Y5Ir2, film with its surfaces parallel to the (001) planes, film thickness ~7 Å / HSE12+SOC / calculated band gap 0.00 eV
Y2ScN3 [P-3m1], (11-20) surface, 5.0 Å film / SOGGA (remark: doubtful: it includes the strain energy of another functional's geometry) / surface energy 2.75 J/m2
CsLuTe2 [#166] / r2SCAN / volume 38.4 Å³/atom
Zn2Si3O8 [#12], neutral Si self-interstitial, periodic cell with 39 atoms / HSE06 / largest shift of a host atom 1.741 Å